{"compound": "S4SbZr", "space_group": "C2/m, No. 12", "method": "r2SCAN+rVV10", "Zr 4d PDOS at E_F (states/eV/Zr atom)": 0.47, "Sb 5s PDOS at E_F (states/eV/Sb atom)": 0.41, "Sb 5p PDOS at E_F (states/eV/Sb atom)": 0.030, "S 3p PDOS at E_F (states/eV/S atom)": 0.24}
{"compound": "GaPd6Pt3", "space_group": "P2_1/m, No. 11", "method": "DFT (r2SCAN)", "Pd–Ga nearest-neighbor distance [Å]": 2.55, "nearest-neighbour Pd–Pd distance [Å]": 2.69, "Pd–Pt nearest-neighbor distance [Å]": 2.72, "nearest-neighbour Pt–Pt distance [Å]": 2.75}